First-principles data

## single-layer In2S3 with an α-In2Se3-type structure, at +1% biaxial strain, in a form with sixfold metals and the middle anion centred (AbCaB), on the polar form's lattice
DFT-LDA results
remark: not checked against measurements
ΔE_tot w.r.t. the polar polymorph: 26.96 meV per 5-atom cell

## single-layer Ga2Se3 with an α-In2Se3-type structure, in a form that is polar, but stacked as AbBaC, on the polar form's lattice
GGA-PBEsol results
remark: not checked against measurements
ΔE_tot w.r.t. the polar polymorph: 11.30 meV per 5-atom cell

## an α-In2Se3-type monolayer of Ga2S3, in a form that is polar, but stacked as AbBaC, on its own relaxed lattice
GGA-PBEsol results
remark: not checked against measurements
ΔE_tot w.r.t. the polar polymorph: 7.07 meV per 5-atom cell

## α-phase In2Se3 monolayer, in a form with sixfold metals and the middle anion centred (AbCaB), on its own relaxed lattice
r²SCAN+rVV10 results
remark: not checked against measurements
ΔE_tot w.r.t. the polar polymorph: 50.85 meV per 5-atom cell